{"compound": "C1 Si7", "space_group": "P-4m2", "system": "uniaxially strained by +3% along [110]", "method": "r²SCAN", "volume per atom [Å³/atom]": 17.6}
{"compound": "Mn3Cd11", "space_group": "C2/m", "method": "r²SCAN", "net spin moment [μB per atom]": 0.82}
{"compound": "Ag1 Ga1 Hg2 Te4", "space_group": "I-4", "method": "MACE-MPA-0 (machine-learned potential)", "B0 [GPa]": 34}
{"compound": "Co4 Mn3", "space_group": "I4/mmm", "method": "r²SCAN", "net spin moment [μB per atom]": 2.13}
{"compound": "antiperovskite Sc3InN", "system": "uniaxially strained by +1.5% along [001]", "method": "LDA", "mean density of states in a window of roughly ±0.2 eV centred on EF [states/eV per atom]": 0.446, "energy difference ΔE with respect to the unstrained lattice [meV atom⁻¹]": 2.531, "uniaxial tensile stress (negative in compression) [GPa]": 3.293}
{"compound": "Er1 Ga4 Zr2", "space_group": "I4/mmm", "method": "GGA-PBEsol", "theoretical density [g cm⁻³]": 7.699, "average nearest-neighbor distance ⟨dNN⟩ [angstrom]": 2.749, "a [angstrom]": 6.824, "cell parameter along the c axis [angstrom]": 5.823, "average nearest-neighbor distance at the 10-coordinate Zr site [angstrom]": 2.879}
{"compound": "Cu3 S4 Zr1", "space_group": "P-43m", "system": "(001) plane strained biaxially by -0.5%", "method": "PET-MAD-S 1.6 (machine-learned potential)", "energy difference ΔE with respect to the unstrained lattice [meV atom⁻¹]": 0.290, "mean biaxial stress (tension positive) [GPa]": -0.442}
{"compound": "La1 Pd3", "space_group": "P63/mmc", "method": "HSE", "mean density of states in a window of roughly ±0.4 eV centred on EF [states/eV per atom]": 0.256}
{"compound": "ordered ZrSi0.5Ge0.5O4", "space_group": "Pmma", "method": "GGA-PBEsol", "calculated smallest valence-to-conduction band gap at the same k-point [eV]": 1.451}
{"compound": "Co6 Rh1", "space_group": "C2/m", "method": "PET-OMat-S (machine-learned potential)", "ΔEf [eV/atom]": 0.04}
{"compound": "B2 In2 N3 P1", "space_group": "Imm2", "system": "constrained to the In2B2N3As lattice", "method": "HSE", "calculated energy band gap [eV]": 0.92}
{"compound": "C6H6IN", "space_group": "P21/m", "method": "r2SCAN+D3(BJ)", "mean first-shell distance ⟨R⟩ for the I site [angstrom]": 2.128}
{"compound": "ordered Ba0.5Sr0.5AuO4", "space_group": "P1", "method": "MN15", "calculated energy band gap [eV]": 3.85}
{"compound": "Al2 Mg1 O6 Sn1", "space_group": "P-3m1", "system": "at a pressure of 1.5 GPa", "method": "HSE06+D3", "volumetric strain [%]": -2.555}
{"compound": "Cd5 S5 Te1 Zn1", "space_group": "P3m1", "method": "MACE-MPA-0 (machine-learned potential)", "remark": "without LO-TO splitting", "highest-frequency Γ mode without LO–TO splitting [cm⁻¹]": 285}
{"compound": "V2B", "space_group": "I4/mcm", "system": "at 10 GPa", "method": "r²SCAN", "mean density of states in a window of roughly ±0.2 eV centred on EF [states/eV per atom]": 0.548}